Simulation summary

## CoGe in Pnma
r2SCAN results
F_vib including zero-point energy at 50 K: 39 meV atom⁻¹
F_vib including zero-point energy at 100 K: 37 meV atom⁻¹
F_vib including zero-point energy at 200 K: 23 meV atom⁻¹
F_vib including zero-point energy at 298 K: 0.0 meV atom⁻¹
F_vib including zero-point energy at 600 K: -114 meV atom⁻¹
F_vib including zero-point energy at 1000 K: -325 meV atom⁻¹

## ZnMgO2 in Pna21, 600 K
r2SCAN results
median mean free path of heat carriers: 64 nm
median phonon group velocity (heat-carrying modes): 3.2 km s⁻¹
thermal-conductivity-weighted median phonon lifetime: 16 ps

## ZnCr2Se4 in Fd-3m
r2SCAN results
high-frequency edge of the phonon DOS: 300 1/cm
average phonon frequency: 179 1/cm
Debye temperature θD from the average phonon frequency: 343 K
largest gap in the phonon spectrum: 6 1/cm
zero-point vibrational energy: 33.3 meV atom⁻¹
isochoric specific heat capacity (298 K): 0.336 J g⁻¹ K⁻¹

## Zn5TeSe4 in R3m, holes
HSE06 + SOC results
thermoelectric power (TEP) at 900 K with doping of 1e+18 per cubic centimetre: 496 μV/K
thermoelectric power (TEP) at 900 K with doping of 1e+19 per cubic centimetre: 299 μV/K
thermoelectric power (TEP) at 900 K with doping of 1e+20 per cubic centimetre: 114 μV/K